First-principles data

Task: estimate the hybrid DFT (HSE06) result for a near-interface interstitial O atom in the Al₂SiO₅-on-GaN(0001) stack (5.4 Å into the GaN from interface 2, the N face, (000-1), of GaN against Al2SiO5, bonded to 4 Ga at charge +2, bonded to 3 Ga at charge -2) (remark: one site in one model; includes a wider rearrangement of the stack; the defect moves or rebonds away from this site; this method missed its lab check).
Answer: transition level above valence band of amorphous Al2SiO5 (+1/0) 2.54 eV and transition level below conduction band of amorphous Al2SiO5 (+1/0) 3.18 eV